We ran HSE06 hybrid DFT on a Zn–Cu defect pair (Zn_Al–Cu_i) in α-Al2O3 (charge +1, spin 1/2, about C1 symmetry, nucleus: O with 3 Al at 1.84 to 1.96 Å, 1 Cu at 2.09 Å and 1 Zn at 2.11 Å, 2.09 Å from the atom with the most spin) and found that its principal ¹⁷O hyperfine value (smallest in size) is 2.83 MHz, its principal ¹⁷O hyperfine value (middle in size) is 4.45 MHz, its principal ¹⁷O hyperfine value (largest in size) is 4.80 MHz and its core-polarization part of the isotropic ¹⁷O hyperfine coupling is -0.48 MHz. When a La–Ta defect pair (La_Hf–Ta_Hf) in polar orthorhombic HfO2 in Pca21 (charge -3, spin 1/2, about C1 symmetry, nucleus: O with 4 Hf at 2.13 to 2.26 Å, 3.67 Å from the atom with the most spin) is calculated with HSE06 hybrid DFT (remark: the electron may be partly the host's own), the principal ¹⁷O hyperfine value (smallest in size) is -3.25 MHz, the principal ¹⁷O hyperfine value (middle in size) is -3.33 MHz, the principal ¹⁷O hyperfine value (largest in size) is -7.36 MHz and the core-polarization part of the isotropic ¹⁷O hyperfine coupling is 0.69 MHz. We ran HSE06 hybrid DFT on substitutional Sr on the Zr site (Sr_Zr) in monoclinic ZrO2 (charge -1, spin 1/2, about C1 symmetry, nucleus: O with 2 Zr at 2.04 to 2.11 Å, 1 O at 2.09 Å and 1 Sr at 2.38 Å, with the most spin) (remark: this charge is never the stable one) and found that its principal ¹⁷O hyperfine value (smallest in size) is 35.2 MHz, its principal ¹⁷O hyperfine value (middle in size) is 36.9 MHz, its principal ¹⁷O hyperfine value (largest in size) is -235 MHz and its core-polarization part of the isotropic ¹⁷O hyperfine coupling is 78.0 MHz.